Simulation summary

r2SCAN shifted to the HSE06 gap gives Ag3RuO4 in P4122 a refractive index extrapolated to infinite wavelength of 3.03, an ion-clamped dielectric constant of 9.17, a real part of the complex refractive index at 589 nm of 3.83, a long-wavelength birefringence of 0.042, an optical birefringence at 589 nm of 0.142 and an absorption threshold for vertical transitions at α = 1 μm⁻¹ of 1.65 eV.